Calculated properties

With r²SCAN, we obtain for Zr at the Σ11 (332)[1-10] symmetric tilt grain boundary in fcc Cu (substituting for Cu 1.4 Å from the boundary plane, one solute atom per 1.20 nm²) (remark: this method missed its lab check) an impurity segregation energy with respect to the substitutional position in bulk Cu (negative = attractive) of -0.14 eV.